DFT results

compound  space group  case  method  remark  result
cubic CSi$_7$  P$\bar{4}$3m, cubic  N$_{Si}$ (next to 1 C), site fraction 1/28  PBE+D3(BJ)  doubtful: it includes the strain energy of another functional's geometry  ΔE$_{sub}$ -1.20 eV
S$_5$SeW$_3$  -  sheet  GGA-PBEsol  -  average nearest-neighbor distance 2.412 Å; thickness excluding van der Waals radii 3.297 Å; cell parameter a 5.483 Å; mean bond length at the Se site for 3-fold coordination 2.527 Å; mean bond length at the S site for 3-fold coordination 2.399 Å
monoclinic As$_4$In$_5$N  Cm, monoclinic  -  DFT-LDA  -  density of electronic states g(E) within roughly 0.4 eV on either side of the Fermi level 0.099 states/eV per atom
orthorhombic CaI$_2$ (001)  Pnnm, orthorhombic  13.7 Å thick  r²SCAN  -  ionization potential (IP) 6.39 eV
trigonal BrIMg  P3m1, trigonal  sheet, layer count 1  r²SCAN  -  ionization potential (IP) 6.46 eV
orthorhombic BCr  -  -  r²SCAN  -  density of electronic states g(E) within roughly 0.2 eV on either side of the Fermi level 0.596 states/eV per atom; average Fermi velocity 3.649 10⁵ m/s
tetragonal ordered CdS$_{0.5}$Se$_{0.5}$  P4/mmm, tetragonal  -  WC  doubtful  density of electronic states g(E) within roughly 0.2 eV on either side of the Fermi level 0.115 states/eV per atom
C54 Ge$_2$Ti (100)  -  5.1 Å thick  WC  doubtful: it includes the strain energy of another functional's geometry  surface energy 1.13 J/m2
rhombohedral ordered Ge$_{0.5}$Si$_{0.5}$C  R3m, rhombohedral  neutral Si$_{C}$ (site 2 of 2), 28-atom simulation cell, with respect to the elemental phases  DFT-LDA  doubtful: it includes the strain energy of another functional's geometry  defect formation energy 0.45 eV
hexagonal S$_2$W  P6$_3$/mmc, hexagonal  Bi$_{S}$, site fraction 1/16  PET-OMat-S+D3(BJ) (machine-learned potential)  -  ΔE$_{sub}$ 2.52 eV
monoclinic AsNbP  C2/m, monoclinic  -  PET-OMAD-S (machine-learned potential)  -  volume per atom 16.6 Å³/atom
rutile GeO2  P42/mnm  (100) surface, 8.9 Å film  GGA-PBEsol  -  average nearest-neighbor distance 1.854 Å; film thickness (nucleus to nucleus) 8.588 Å; minimum nearest-neighbour distance 1.822 Å
tetragonal ordered SrSe$_{0.5}$S$_{0.5}$  P4/mmm, tetragonal  -  r²SCAN  -  harmonic average of the effective mass of holes over crystal directions 0.502 m_0; mixing energy relative to SrSe and SrS in the Fm$\bar{3}$m structure 14.09 meV per atom
TiNbO4  Cmmm  (100) surface, 6.6 Å film  GGA-PBE  -  work function φ 4.72 eV
tetragonal Os$_2$Si$_2$Th  I4/mmm, tetragonal  Ru$_{Os}$, site fraction 1/10  r²SCAN+rVV10  -  ΔE$_{sub}$ -0.46 eV
cubic Bi$_4$Pt$_4$ScY$_3$  P$\bar{4}$3m, cubic  -  GGA-PBEsol  -  volume per atom 24.0 Å³/atom
orthorhombic Al$_6$CoIr$_5$  Cmmm, orthorhombic  -  GGA-PBE  -  cell parameter a 4.241 Å; b 12.73 Å; lattice parameter c 5.971 Å
Mg4ZnO5  C2/m  (100) surface, 17.2 Å film  HSE06@PBE  -  calculated band gap 1.79 eV
hexagonal ordered InGa$_{0.5}$Al$_{0.5}$O$_3$  P$\bar{6}$m2, hexagonal  -  HSE06@PBE  -  calculated largest energy gap near the Fermi level 3.187 eV; calculated gap between the highest occupied and lowest unoccupied levels 3.187 eV
tetragonal ordered Al$_2$P$_{0.5}$Sb$_{0.5}$Bi  I$\bar{4}$2m, tetragonal  -  GGA-PBEsol  -  harmonic average of the effective mass of holes over crystal directions 0.115 m_0
tetragonal GaLiSe$_2$ (110)  I$\bar{4}$2d, tetragonal  6.2 Å thick  r²SCAN  -  average nearest-neighbor distance 2.376 Å; film thickness (nucleus to nucleus) 4.688 Å; minimum nearest-neighbour distance 2.254 Å
tetragonal SiTe$_2$  I$\bar{4}$2d, tetragonal  -  PW91  -  highest Gamma-point phonon wavenumber of the calculated cell 363.4 cm^-1
monoclinic ordered NiGe$_{0.5}$Si$_{0.5}$ (001)  P2$_1$/m, monoclinic  17.0 Å thick  GGA-PBEsol  -  surface energy 1.64 J/m2
α-NaFeO2-type BiKS$_2$  -  neutral V$_{S}$, 28-atom simulation cell, with respect to the elemental phases  r²SCAN  -  defect formation energy 2.46 eV